Calculations on Se3Y2 (Fddd, orthorhombic) with HSE06 with spin–orbit coupling yield an intrinsic thermopower at 900 K with a scattering rate proportional to the density of states of -398 uV/K.
With r2SCAN meta-GGA, we obtain for CPbSc3 (Pm-3m, cubic) a mean phonon frequency ⟨ω⟩ for Sc atoms of 216 cm^-1, a mean phonon frequency ⟨ω⟩ for Pb atoms of 85 cm^-1 and a mean phonon frequency ⟨ω⟩ for C atoms of 489 cm^-1.
With HSE06 with spin–orbit coupling, we obtain for free holes in AgAlF6Zn (P-31c, trigonal) (remark: The holes are so heavy that they may hop rather than move in bands, which the calculation assumes) a S (900 K, doping 1e+18 cm⁻³) of 869 uV/K, a S (900 K, doping 1e+19 cm⁻³) of 670 uV/K, a S (900 K, doping 1e+20 cm⁻³) of 472 uV/K and a S (900 K, doping 1e+21 cm⁻³) of 272 uV/K.
Calculations on CoLiN2Sr2 (P4_2/mnm, tetragonal) with r2SCAN meta-GGA yield an rms atomic displacement of lithium per Cartesian direction at 298 K of 0.136 Å, an rms atomic displacement of strontium per Cartesian direction at 298 K of 0.089 Å, an rms atomic displacement of cobalt per Cartesian direction at 298 K of 0.086 Å and an rms atomic displacement of nitrogen per Cartesian direction at 298 K of 0.096 Å.
With r2SCAN meta-GGA, we obtain for O6RhSmSr3 (R-3c, rhombohedral) a square root of the c-axis mean-square displacement (MSD) of O at 298 K of 0.075 Å and a root mean square atomic displacement (O, ⊥ c, 298 K) of 0.086 Å.
With r²SCAN with spin–orbit coupling, we obtain for NaSmSe2 (R-3m) an intrinsic conductivity normalised by the relaxation time τ at 900 K of 4.5e-05 ×10¹⁸ per Ω m s.
With r²SCAN+rVV10, we obtain for Bi2S4Sr3Te2 (R-3m, rhombohedral) an rms atomic displacement of strontium per Cartesian direction at 0 K of 0.042 Å, an rms atomic displacement of bismuth per Cartesian direction at 0 K of 0.038 Å, an rms atomic displacement of tellurium per Cartesian direction at 0 K of 0.040 Å and an rms atomic displacement of sulfur per Cartesian direction at 0 K of 0.055 Å.
With r²SCAN+U+rVV10, we obtain for γ-FeHO2 (Cmc2_1, orthorhombic) a highest lattice vibrational frequency of 3304 cm^-1, a highest Γ-point LO phonon wavenumber of 3304 cm^-1, an average phonon frequency of 688 cm^-1, a Debye temperature θD from the average phonon frequency of 1320 K, a largest phonon band gap of 1667 cm^-1 and a phonon zero-point energy EZP of 127.9 meV atom⁻¹.
Calculations on RbHoSe2 (R-3m) with r²SCAN+rVV10 yield an rms atomic displacement of rubidium per Cartesian direction at 298 K of 0.126 Å, an rms atomic displacement of holmium per Cartesian direction at 298 K of 0.091 Å and an rms atomic displacement of selenium per Cartesian direction at 298 K of 0.094 Å.
With HSE06 with spin–orbit coupling, we obtain for free holes in S8Sn2Zr3 (C2/m, monoclinic) a S (600 K, doping 1e+18 cm⁻³) of 591 uV/K, a S (600 K, doping 1e+19 cm⁻³) of 394 uV/K, a S (600 K, doping 1e+20 cm⁻³) of 206 uV/K and a S (600 K, doping 1e+21 cm⁻³) of 76 uV/K.
Calculations on KP2S7V (C2, monoclinic) with r²SCAN and HSE06 yield an elastic constant C11 of 77.3 GPa, an elastic constant C12 of 14.2 GPa, an elastic constant C13 of 8.1 GPa, an elastic constant C22 of 50.1 GPa, an elastic constant C23 of 5.3 GPa and an elastic constant C33 of 23.0 GPa.
With r²SCAN+rVV10, we obtain for PaS4Y (C2/m, monoclinic) (remark: without LO-TO splitting) an ω_max(Γ) of 326 cm^-1.